Computed values

| crystal | symmetry | case | method | surface energy [J/m²] |
|---|---|---|---|---|
| rhombohedral Sn₂ZnCa₄ | R3̄m | (011̄2) surface, top layer a half layer of Zn, then 2 Ca | r2SCAN | 0.58 |